CuPo (#216)
functional: DFT-r2SCAN
DOS within ~0.2 eV of EF: 0.728 states/eV per atom
Fermi velocity averaged over the Fermi surface: 6.457 10⁵ m/s

Nb8Pd (Fmmm)
functional: DFT-PBEsol
DOS within ~0.2 eV of EF: 0.922 states/eV per atom
isotropic shear modulus μ (Hill approximation): 58.79 GPa
polycrystalline Young's modulus (Hill): 159.9 GPa
Poisson's ratio from the Hill-averaged bulk and shear moduli: 0.360
polycrystalline longitudinal sound velocity: 5.431 km s⁻¹
transverse acoustic velocity vT in polycrystalline form: 2.537 km s⁻¹

Sc4ZrN5 (#87), (100) biaxial strain, ε = -0.5%
functional: DFT-PBEsol
DOS within ~0.2 eV of EF: 0.140 states/eV per atom
elastic strain energy: 0.936 meV/atom
average in-plane stress (σxx + σyy)/2 (tensile > 0): -2.672 GPa

Zr3PtNiMnAl3 (#174)
functional: DFT-PBEsol
remark: doubtful
DOS within ~0.2 eV of EF: 0.657 states/eV per atom

C15 UAl2
functional: r²SCAN+SOC
DOS within ~0.2 eV of EF: 1.309 states/eV per atom
maximum site-projected spin moment: 2.291 Bohr magnetons
largest magnitude of the atomic orbital moment μL: 1.751 Bohr magnetons

Nb2Au4Cd3 (#164)
functional: WC
DOS within ~0.2 eV of EF: 0.611 states/eV per atom

LaY2B6 (R-3m), +3% biaxial strain in the (0001) plane, other dimensions held
functional: DFT-HSE06
DOS within ~0.2 eV of EF: 0.333 states/eV per atom

Ti3Cu5 (#65)
functional: DFT-PBEsol
DOS within ~0.2 eV of EF: 1.178 states/eV per atom

Ru3Co2Si5 (R-3m)
functional: N12
DOS within ~0.2 eV of EF: 0.528 states/eV per atom
electron spin polarization in an energy window around EF: 40.69 %
maximum site-projected spin moment: 0.603 Bohr magnetons

CoNi2 (#164)
functional: DFT-r2SCAN
DOS within ~0.2 eV of EF: 1.017 states/eV per atom
Fermi velocity averaged over the Fermi surface: 3.538 10⁵ m/s
electron spin polarization in an energy window around EF: -74.16 %
maximum site-projected spin moment: 2.023 Bohr magnetons

IrCoAl2 (#123)
functional: MS1
DOS within ~0.2 eV of EF: 0.217 states/eV per atom
Fermi velocity averaged over the Fermi surface: 6.033 10⁵ m/s
electron spin polarization in an energy window around EF: 36.71 %
maximum site-projected spin moment: 0.616 Bohr magnetons

Ti2PdAuGa4 (#38)
functional: WC
DOS within ~0.2 eV of EF: 0.730 states/eV per atom